DFT results

crystal & symmetry & case & functional & elastic strain energy [meV atom⁻¹] & mean in-plane stress (negative in compression) [GPa] \\
\hline
tetragonal zircon BiVO4 & I41/amd & -2.4% biaxial strain in the (001) plane & DFT (PBE) & 9.890 & -4.555 \\